Calculated properties

half-Heusler TiCoAs in F-43m, at 5 GPa / GGA-PBEsol (remark: without LO-TO splitting) / highest optical phonon frequency at Γ: 309 cm^-1
CoRu$_3$Si$_4$ in Pm, #6, in the unit cell of CoNi$_3$Si$_4$ / r2SCAN meta-GGA / mean density of states in a window of roughly ±0.2 eV centred on E$_F$: 0.569 states/eV per atom
palladium(II) chloride in C2/m, #12 / rev-vdW-DF2 (remark: without LO-TO splitting) / highest optical phonon frequency at Γ: 319 cm^-1
cotunnite (PbCl2) in Pnma, +1.2% biaxial strain in the (010) plane / GGA-PBEsol (remark: doubtful) / CBM effective mass: 0.60 m_0